Task: estimate the rev-vdW-DF2 result for PbSrPBr (R3m, #160).
Answer: computed minimum direct energy gap 1.442 eV

Task: estimate the r2SCAN result for WMoCo$_3$Al$_3$ (Pmm2, #25).
Answer: heat of formation -0.11 eV per atom